Simulation summary

We ran PET-OMAD-S (machine-learned potential) on CuGeP2 (I-42d) and found that its energy of formation is -0.05 eV/atom.